DFT results

Q: What does r2SCAN give for CaGa2O4 (space group Fd-3m) (at 300 K)?
A: The median phonon mean free path for heat conduction is 35 nm, the median heat-carrier speed is 3.8 km/s and the median τph (heat carriers) is 7.6 ps.

Task: estimate the r²SCAN+U result for tetragonal BiMnO4 (space group I4_1/amd).
Answer: D(EF) with spin-orbit interaction 0.008 per eV per atom